Compound & Symmetry & Method & Remark & E_mix (ref. MgSiN2 and ZnSiN2, both Pna21) [meV/atom] \\
\hline
triclinic ordered Mg0.25Zn0.75SiN2 & P1 & r2SCAN & doubtful: it includes the strain energy of another functional's geometry & -1.059 \\
monoclinic ordered Mg0.5Zn0.5SiN2 & Pc & r2SCAN & doubtful: it includes the strain energy of another functional's geometry & -3.175 \\